Computed values

- wz-Ga0.75Sc0.25N with a cation-site La concentration of 8.33%, stress-free, one quasi-random Ga32Sc12La4N48 cell: DFT (PBEsol) (remark: not checked against measurements) longitudinal wave velocity along the c axis at constant electric displacement 6.56 km s⁻¹
- SiGe (F-43m) with Ga replacing 0.926% of the Si atoms (2.2×10²⁰ cm⁻³), ordered alloy, periodic array of neutral dopants, at the undoped r2SCAN lattice, no spin-orbit coupling: LAK on r2SCAN geometries (remark: not checked against measurements) ΔEV on doping (host-core aligned) 0.049 eV, spectral weight retained by the valence band edge 96 %, gallium character of the valence band edge 1.7 %, conduction-band shift ΔEc relative to the undoped crystal, aligned at the host cores 0.018 eV, Bloch spectral weight of the CB edge 99 %, fraction of the conduction band edge state on gallium 0.3 %
- reaction of Ni(PF3)4(g) with SiH2I2(g) to give NiSi(s), 4 PF3(g) and 2 HI(g): RPBE//rev-vdW-DF2 (remark: this method missed its lab check, putting depositions too far uphill) ΔE_elec of reaction 1.74 eV, reaction free energy at 200 °C with each gas at 1 bar -1.38 eV, reaction free energy at 300 °C with each gas at 1 bar -1.95 eV, reaction free energy at 400 °C with each gas at 1 bar -2.52 eV
- decomposition of the AlH adsorbate to Al and H adatoms on molybdenum (110): optB88-vdW//rev-vdW-DF2 (remark: this method puts whole depositions too far uphill) surface reaction energy ΔE, each adsorbate in its own cell -0.37 eV
- Si-doped polar orthorhombic Hf0.5Zr0.5O2 (Pca2₁) with Si on 6.25% of cation sites, clamped to the polar phase's (001) plane at -1% biaxial strain, in its own lowest orientation, one quasi-random Hf15Zr15Si2O64 cell: r2SCAN+rVV10 mean Si charge state from Bader partitioning, positive for electron loss 3.30 e, mean Hf charge state from Bader partitioning, positive for electron loss 2.73 e, mean Zr charge state from Bader partitioning, positive for electron loss 2.69 e, mean O charge state from Bader partitioning, positive for electron loss -1.37 e
- InRuSc2 in P4/mmm, r2SCAN structure: r2SCAN with spin–orbit coupling ρλ along the a axis at constant λ 23.9 ×10⁻¹⁶ Ω m², ρλ along the c axis at constant λ 12.4 ×10⁻¹⁶ Ω m², resistivity scaling figure of merit ρλ (constant-λ approximation, from orientation-averaged σ) 18.3 ×10⁻¹⁶ Ω m²
- fcc Ag0.75Zn0.25 with random site occupancy: DFT (r2SCAN) mean QTAIM (Bader) charge of Zn 0.26 e, mean QTAIM (Bader) charge of Ag -0.09 e
- amorphous MoO3 with 4.1 OH/nm² (model of the native oxide on Mo), reaction [C4H9S]* + MoCl5 → Cl* + [C4H9S]MoCl4 at a full inhibitor layer of butanethiol (bound by BuSH + OH* → C4H9S* + H2O; 4.1 per nm²), less one molecule per cell,, 1.46 nm² cell: rev-vdW-DF2//r2SCAN+rVV10 (remark: not checked against measurements; a structure isn't fully relaxed; one patch of a glass that a learned potential made; other bonds change too) E(adsorbed products) − E(separated reactants) -0.34 eV
- slab model of the orthorhombic Pca21 ZrO2 (001) surface (free-standing, 6 cation layers), polar axis c, 1×2 cell, with 1 × (OH⁻ added on the positive face and H⁺ added on the negative face) per 53 Å² cell: PBEsol on r2SCAN+rVV10 geometries (remark: not checked against measurements) ΔE_bulk of the parent phase relative to the m-phase (P21/c) 52.3 meV per cation
- LaF3(0001) facet, reaction La(hfac)* + F* + Hhfac(g) → La(hfac)2* + HF(g) at a top La atom (originally bonded to 9 F), 1.33 nm² cell: rev-vdW-DF2//r2SCAN+rVV10 (remark: not checked against measurements; a state may be metastable) reaction energy of the ligand uptake step 0.04 eV
- amorphous InZnO_x (In/Zn = 2/1), O atom (bonded to 4 In at 2.12 to 2.40 Å), defect-free, quenched sample 2: LAK on r2SCAN geometries (remark: such values missed their lab check; a learned potential made the glass) oxygen-17 quadrupolar coupling C_Q 2.73 MHz
- single K adatom on freestanding graphene with a divacancy passivated by 4 H atoms, one per edge atom, at the transition state for passing through: r2SCAN+rVV10 (remark: the spin state depends on the k-mesh) Hirshfeld moment on K 0.02 Bohr magnetons, N↑ − N↓ 1 Bohr magnetons